Computed values

O vacancy with added H near the interface of amorphous Al₂O₃ on β-Ga₂O₃(2̄01), 6.0 Å into the β-Ga2O3 from interface 1 / r2SCAN meta-GGA (remark: one site in one model; a metastable level in HSE06; the passivant doesn't stay bonded at the defect; the same calculation in HSE06 missed its lab check) / thermodynamic transition level ε(+2/+1) relative to the β-Ga₂O₃ VBM 0.47 eV
near-interface O vacancy complexed with 2 H atoms at a-SiO₂/β-Ga₂O₃(2̄01), 1.0 Å into the β-Ga2O3 from interface 1 / HSE06 hybrid DFT (remark: one site in one model; a metastable level; the passivant doesn't stay bonded at the defect; includes a wider rearrangement of the stack; its depth differs with its charge; this method missed its lab check) / thermodynamic transition level ε(+3/+2) relative to the β-Ga₂O₃ VBM 1.11 eV